Simulation summary

Q: What does r2SCAN+rVV10 give for H-terminated Si(100)-(2×1), one H per dimer atom, after substituting I for 5.1 H per nm² (1.18 nm^2 surface supercell) (remark: from a provisional projection)?
A: The mean I-Si ICOHP (added I bonded to 1 Si) is -5.51 eV and the mean I-Si bond order ICOBI (added I bonded to 1 Si) is 0.97.